Computed values

Q: What does PET-OMAD-S (machine-learned potential) give for Ti4SiC2S [P-6m2]?
A: The bulk modulus is 172 GPa.